## RbAu3S2 (space group P63/mmc)
r2SCAN+rVV10 results
density: 6.39 g/cm³
energy above competing phases: 95 meV/atom
cohesive energy: 3.44 eV/atom

## Ag₃Mo₂F₂₀ (space group P4/m, tetragonal)
r2SCAN+U results
formation energy: -1.89 eV per atom

## RbSnBr₂F (space group Cm, monoclinic)
HSE06 results
volume: 35.2 Å³ per atom

## FrAtBr (space group Cmmm)
r²SCAN results
volume: 52.8 Å³ per atom

## AsSI (space group C2/m, monoclinic)
r2SCAN+rVV10 results
density: 4.68 g/cm³
energy above competing phases: 25 meV/atom
cohesive energy: 2.71 eV/atom

## NbBO4 (space group I41/amd)
r2SCAN+rVV10 results
formation energy: -2.86 eV per atom

## Th₂Pd₂Sn (space group Cmmm, orthorhombic)
r²SCAN results
density: 10.91 g/cm³
cohesive energy: 5.52 eV/atom
states at Fermi level: 0.701 per eV per atom

## Na₂ReCl₆ (space group P-31m, trigonal)
r2SCAN+rVV10 results
volume: 25.2 Å³ per atom